{"formula": "Ti1 V3(001)", "sg": "P4/nmm, No. 129", "case": "12.5 Å film", "xc": "DFT-r2SCAN", "calculated band gap [eV]": 0.00}
{"formula": "PuBi", "sg": "Fm-3m", "xc": "DFT-r2SCAN", "remark": "not the ground state", "calculated band gap [eV]": 0.00}
{"formula": "Ag3 Au1 Sb4 Sn4", "sg": "Pc, No. 7", "xc": "DFT-r2SCAN", "calculated band gap [eV]": 0.00}
{"formula": "Fe4Sb4SeS3", "sg": "P1", "xc": "DFT-HSE06", "calculated band gap [eV]": 1.27}
{"formula": "In1 Sc1 Y1 Zn1(110)", "sg": "F-43m, No. 216", "case": "5.0 Å film", "xc": "HSE12s", "calculated band gap [eV]": 0.00}
{"formula": "Cd1 Mn3 Sc2 Zn3", "sg": "Cm, No. 8", "xc": "DFT-HSE06", "remark": "doubtful: the cell isn't fully relaxed", "calculated band gap [eV]": 0.00}
{"formula": "La2 O6 Sc1 Ti1(010)", "sg": "P2₁/c, No. 14", "case": "11.3 Å film", "xc": "DFT-HSE06", "calculated band gap [eV]": 2.00}
{"formula": "Mn3 Si1(100)", "sg": "Pmmn, No. 59", "case": "8.2 Å film", "xc": "DFT-r2SCAN", "calculated band gap [eV]": 0.00, "expt.": "bulk Mn3 Si1 (Fm-3m): band gap = 0 eV (metallic, no gap)"}